{"compound": "Ti4CN3", "space_group": "P-3m1", "system": "neutral C vacancy, 32-atom cell", "method": "RPBE", "density of states within about 0.4 eV of the Fermi level [states/eV per atom]": 0.349}